{"compound": "bare Co(0001) substrate", "system": "ordered monolayer of the carboxylic acid C19H38O2 (R-COOH → RCOO* + ½ H2, R = octadecyl), 4.76 molecules/nm², 1 per cell", "method": "rev-vdW-DF2", "remark": "this kind of calculation missed its lab check; such changes were mostly too negative", "work function shift ΔΦ on coating [eV]": -1.67}
{"compound": "a-In-Ga-O (cation ratio In:Ga = 1:1)", "system": "O atom (bonded to 2 In and 2 Ga; 2.88 Å from the defect) at an O vacancy (charge +2; the missing O was bonded to 3 Ga; nearest metals Ga at 2.0 Å, Ga at 2.2 Å, Ga at 2.3 Å, Ga at 3.2 Å and In at 3.5 Å)", "method": "HSE06 on r2SCAN geometries", "remark": "such values missed their lab check; a learned potential made the glass", "¹⁷O quadrupole coupling C_Q (eQV_zz/h) [MHz]": 3.50}
{"compound": "a-Ga-Zn-O (cation ratio Ga:Zn = 1:5)", "system": "O atom (bonded to 4 Zn; 3.79 Å from the defect) at an O vacancy (charge +2; the missing O was bonded to 4 Zn; nearest metals Zn at 2.3 Å, Zn at 2.4 Å, Zn at 2.6 Å, Zn at 3.3 Å and Zn at 3.4 Å)", "method": "LAK on r2SCAN geometries", "remark": "such values missed their lab check; a learned potential made the glass; the sign means little, as η is near 1", "¹⁷O quadrupole coupling C_Q (eQV_zz/h) [MHz]": 1.01}
{"compound": "hydroxylated β-Ga2O3(010) surface (5.8 terminal OH nm⁻², 5.8 bridging OH nm⁻²)", "system": "reaction O-SnCl3* + H2O → O-SnCl2(OH)* + HCl (co-reactant's ligand exchange; following O-H* + SnCl4 → O-SnCl3* + HCl; the grafted Sn is bonded to one O and two OH of the surface), A = 1.37 nm² per surface cell", "method": "r2SCAN+rVV10", "remark": "this method missed its lab check on barriers; a higher saddle may lie on the way; the barrier may be largely the molecule's release from another site; the products lie above the transition state; the saddle covers only part of the step", "E_a (relative to the adsorbed state) [eV]": 1.15, "transition state energy with respect to the isolated reactants [eV]": 0.22, "energetic span δE, max(E_j − E_i) with state j after state i, desorption included [eV]": 1.48}
{"compound": "free-standing 2H-WSe2 monolayer with an adsorbed Ca atom", "method": "r2SCAN+rVV10", "stable charge state at midgap Fermi level [e]": 1}
{"compound": "wurtzite Al0.75Sc0.25N with O on 6.25% of the anion sites and compensating vacancies on 2.08% of the cation sites", "system": "(0001) film at -3% biaxial strain, one quasi-random Al35Sc12N45O3 cell, uniform polarization reversal through the layered hexagonal structure", "method": "r²SCAN", "spontaneous polarisation along c, taken as half the switched charge [μC/cm2]": 128.8}
{"compound": "sphalerite-type GaN with Be and Zr occupying 8.33% and 8.33% of the cation sublattice, respectively", "system": "zero external stress, random alloy modelled by one Ga40Be4Zr4N48 SQS", "method": "GGA-PBEsol", "remark": "not checked against measurements", "unit-cell parameter a [angstrom]": 4.497}
{"compound": "a-In-Ga-O (cation ratio In:Ga = 2:1)", "system": "O atom (bonded to 1 In and 2 Ga; 3.00 Å from the defect) at an O vacancy holding one H (charge -1; as H on metal; the missing O was bonded to 2 In and 1 Ga; nearest metals Ga at 1.9 Å, In at 2.2 Å, In at 2.3 Å, In at 3.0 Å and In at 3.6 Å)", "method": "r²SCAN", "remark": "such values missed their lab check; a learned potential made the glass; it may ionize in a larger cell; metals trap two of the electrons, and in HSE06 such forms are almost never as stable as charge +1; includes a lasting rearrangement of the glass", "¹⁷O quadrupole coupling C_Q (eQV_zz/h) [MHz]": 5.99, "quadrupolar asymmetry": 0.60}
{"compound": "interstitial O at the Σ5 (310)[001] symmetric tilt grain boundary in rock-salt TiN", "system": "solute coverage of one atom per 0.57 nm²", "method": "GGA-PBEsol", "remark": "not checked against measurements", "minimum segregation energy over all sites, referenced to an interstitial site in bulk TiN (negative = attractive) [eV]": -4.60}
{"compound": "interstitial H in amorphous In2O3 (in cells of 150 atoms)", "system": "simulation cell of 150 atoms, sample ID 5", "method": "HSE06 + transition-state theory with r2SCAN prefactors", "remark": "a learned potential made the glass; the activation energy is too high, to judge by measurements on In-Ga-Zn oxides", "activation energy of the defect's diffusivity at charge +1, 100 to 400 °C [eV]": 1.19, "log10 of the diffusion prefactor in cm²/s (charge +1, 100 to 400 °C)": -0.6}
{"compound": "argutite (GeO2)", "system": "Si replacing O (Si_{O})", "method": "DD-RSH-CAM", "remark": "an unsure finite-size correction; the host's gap may be too wide", "(6+/4+) defect level above the top of the valence band [eV]": 2.68, "(6+/4+) defect level below the bottom of the conduction band [eV]": 2.51}
{"compound": "sphalerite-type GaN with Mg and Ge occupying 25% and 25% of the cation sublattice, respectively", "system": "zero external stress, random alloy modelled by one Ga24Mg12Ge12N48 SQS", "method": "r2SCAN+rVV10", "remark": "not checked against measurements", "energy relative to the wurtzite phase [meV per formula unit]": 24.1}
{"compound": "monoclinic (P21/c) HfO2 with V on 12.5% of the cation sites and N on 6.25% of the anion sites", "system": "stress-free, one quasi-random Hf28V4O60N4 cell", "method": "GGA-PBEsol", "remark": "not checked against measurements", "mean high-frequency relative permittivity": 5.49}
{"compound": "reconstructed clean m-HfO2(001) surface, subsequently with O exchanged for 2 Cl (5.7 per nm²)", "system": "recoil ejection of HfCl4 from the surface, outward-normal kick to the whole HfCl4 group incl. shared ligands, 1 Hf-O and 2 Cl-Hf bonds to the surface, Hf 1.98 Å below the highest atom, 1.06 nm² cell, 0 K, one trajectory, 3.703 eV recoil", "method": "r2SCAN molecular dynamics", "remark": "may be off, as the trajectory didn't conserve energy well", "magnetic moment summed over the atomic spheres of the HfCl4 at 38.04 fs [μB]": 0.00, "magnetic moment summed over the atomic spheres of the HfCl4 at 83.04 fs [μB]": 0.00, "magnetic moment summed over the atomic spheres of the HfCl4 at 152.04 fs [μB]": 0.00, "magnetic moment summed over the atomic spheres of the HfCl4 at 233.04 fs [μB]": 0.00, "magnetic moment summed over the atomic spheres of the HfCl4 at 320.03 fs [μB]": 0.00, "magnetic moment summed over the atomic spheres of the HfCl4 at 407.03 fs [μB]": 0.00}
{"compound": "amorphous Al2O3/amorphous InGaZn4O7 heterostructure", "system": "O atom (bonded to 1 O at 1.46 Å, 1 Zn at 2.02 Å and 1 In at 2.17 Å; bonded to the added O; 0.6 Å into the amorphous InGaZn4O7 from the interface) at interstitial O (charge 0; 0.3 Å into the amorphous Al2O3 from the interface) in a stack", "method": "r2SCAN ΔSCF on HSE06 geometries", "remark": "atoms' shifts narrowly missed their lab check; one small model of the interface; a final state kept from drawing electrons into an empty level", "ΔBE(O 1s) vs. the interior mean of defect-free amorphous InGaZn4O7 [eV]": 2.30}
{"compound": "the aqueous cleavage of the Si-Ge bond of Si(OH)2-Ge on an edge of a ten-atom cage cut from silicon and capped with H, as on a (100) face, with Si elsewhere (a cluster model of SiGe) by HF2⁻", "system": "3 further explicit waters, etchant at 1 mol/L, associative path", "method": "LC-ωPBE-D3(BJ)/SMD//B3LYP-D4", "remark": "this method missed its lab check; the change with temperature is unreliable; ωB97M-V's barriers for Ge and SiGe are far above those from measured etch rates", "base-10 logarithm of the per-bond Eyring rate in s⁻¹ at 80 °C and an etchant concentration of 1 mol L⁻¹": 3.5}
{"compound": "SiO2 on the polar planes of GaN", "system": "O atom (bonded to 4 Ga at 1.91 to 2.08 Å; 0.2 Å from the defect's centre; 1.4 Å into the GaN from the interface at the Ga face (0001) of GaN) at an N vacancy (charge +3; 1.3 Å into the GaN from the interface at the Ga face (0001) of GaN) in a stack", "method": "HSE06 ΔSCF", "remark": "atoms' shifts narrowly missed their lab check; one small model of the interface; includes a wider rearrangement of the stack; atoms move off their sites; includes this model's interface dipole; not converged with the cell's size", "ΔBE(O 1s) vs. the interior mean of defect-free amorphous SiO2 [eV]": 1.41}
{"compound": "RhSi", "space_group": "Pnma", "system": "unsupported (010) film with a thickness of 0.46 nm, made, 3-monolayer film, J ∥ [100], 300 K", "method": "r²SCAN", "remark": "not checked against measurements; magnetic here, unlike the bulk, perhaps spuriously; functionals differ widely on its moments", "ballistic conductance per unit width [G₀/nm]": 2.91, "area-normalized ballistic conductance [×10¹⁵ S/m²]": 0.486, "ratio of ballistic conductance per cross-sectional area to that of the bulk": 4.16, "fraction of bulk conductivity at the same constant scattering time": 7.55, "majority-spin fraction of the ballistic conductance [%]": 49}
{"compound": "V_O near the a-Al2O3/bixbyite-In2O3(001) interface", "system": "depth 2.5 Å in bixbyite In2O3 (from interface 2), 4-fold In-coordinated site", "method": "HSE", "remark": "one site in one model", "total spin magnetisation in charge state +1 [μB]": 1, "minimum In–In distance across the vacancy (q = +1) [angstrom]": 3.37, "largest atomic Hirshfeld spin population, on In, charge state +1 [μB]": 0.16}
{"compound": "amorphous oxide with a metal composition of In:Ga:Zn = 1:3:2", "system": "O atom (bonded to 2 Ga and 1 Zn; 2.97 Å from the defect) at interstitial H (charge -1; as H on metal; nearest metals Zn at 1.8 Å, In at 2.0 Å, Zn at 2.0 Å, Ga at 3.1 Å and Zn at 3.6 Å)", "method": "LAK on r2SCAN geometries", "remark": "such values missed their lab check; a learned potential made the glass; usually not the lowest form at this charge; includes a lasting rearrangement of the glass", "¹⁷O quadrupole coupling C_Q (eQV_zz/h) [MHz]": 5.37}
{"compound": "Mg4 cluster on Rh(111)", "system": "lowest total energy among the structures sampled, no cluster-surface reaction", "method": "GGA-PBEsol", "remark": "the same calculation in r2SCAN+rVV10 missed its lab check", "E_b/n relative to isolated adatoms (positive = attractive) [eV]": -0.07, "adatom detachment energy (one atom, final state an isolated adatom) [eV]": -0.15, "E/atom above the bulk metal [eV]": -0.95, "binding energy per atom relative to free atoms (positive = bound) [eV]": 2.66, "splitting energy into 2-atom + 2-atom adsorbed clusters [eV]": -0.10}
{"compound": "clean Si-Co-Si trilayer-terminated CoSi2(111)", "system": "Cl atom (bonded to W; Cl-W 2.36 Å) of intact adsorbed WCl5, surface concentration Γ = 0.91 nm⁻²", "method": "PBEsol ΔSCF on r2SCAN+rVV10 geometries", "remark": "not checked against measurements; may be in another magnetic state; at best metastable, as a reacted form is lower; a charge-transfer final state, so the main line may lie higher", "ΔBE(Cl 2p3/2) vs. Cl bonded to H in HCl(g) (adsorbate-free surface work function Φ added) [eV]": -4.75}
{"compound": "elementary reaction WOCl4* → WOCl3* + Cl* on Si-terminated WSi2(112) (tetragonal phase) at a preadsorbed Si coverage of 14.5 nm⁻²", "system": "in-plane cell area 1.24 nm²", "method": "rev-vdW-DF2", "remark": "this method puts whole depositions too far uphill; the surface itself rearranges; the layer rearranges into a lower form than its reference; the search may have missed a lower arrangement of the layer", "reaction energy at infinite separation of the adsorbed species [eV]": -1.16}
{"compound": "the reaction Si3H8* → SiH3SiHSiH3* + H* on Co/Si-terminated CoSi(100) precovered with 3.4 CO per nm²", "system": "1.17 nm² cell", "method": "harmonic transition-state theory on RPBE//rev-vdW-DF2", "remark": "the barrier may be too low, as DFT didn't follow the whole path", "log10(reaction probability per collision from the gas) at 300 °C, site blocking by the layer ignored": 0.0}